Computed values

formula; functional; remark; result
the reaction SiBrI* → SiI* + Br* on Si-terminated C54-TiSi2(111); rev-vdW-DF2; the saddle has no imaginary mode on a rigid slab; "breaking Br-Si bond distance at the TS 2.55 Å; Bader charge on the adsorbate in the transition state (net) -0.51 e; change in forward activation energy on including zero-point energy -0.01 eV"
cleavage of bromine from surface-bound SiBrI2, with SiI2 and Br both staying adsorbed, on TaSi2(10-12) terminated by silicon; rev-vdW-DF2; -; "breaking Br-Si bond distance at the TS 3.10 Å; ν‡ (magnitude of the imaginary frequency, fixed slab) 51 cm^-1; Bader charge on the adsorbate in the transition state (net) -0.63 e; change in forward activation energy on including zero-point energy -0.01 eV"
splitting of chemisorbed SiBrI2 into adsorbed SiI2 and a bromine adatom on Si-terminated WSi2(112) with the tetragonal structure; rev-vdW-DF2; the saddle has no imaginary mode on a rigid slab; "breaking Br-Si bond distance at the TS 2.69 Å; Bader charge on the adsorbate in the transition state (net) -0.53 e; change in forward activation energy on including zero-point energy -0.01 eV"